Simulation summary

## AuBi2Pd3Sb6 (R-3)
DFT (r2SCAN) results
formation energy: -0.23 eV/atom

## Ba4BrI2Ir (P2/m)
r2SCAN+rVV10 results
ε2^inter(3 eV): 5.9
ε2^inter(5 eV): 3.1